First-principles data

Compound & Case & Method & Remark & Et − Ev (+2/+1), ZnO [eV] & Et − Ev (+2/0), ZnO [eV] \\
\hline
near-interfacial O vacancy in the am-Al₂O₃/ZnO(112̄0) heterostructure & 0.8 Å into the amorphous Al2O3 from interface 2, at a site bonded to 2 Al + 1 Zn & HISS & one site in one model; one charge is only metastable; includes a wider rearrangement of the stack; not converged with the cell's size; a lower structure may be missing; the same calculation in HSE06 missed its lab check & 4.58 & 3.76 \\